{"formula": "GaGdCl", "sg": "P-3m1", "xc": "r²SCAN+rVV10", "volume [Å³/atom]": 24}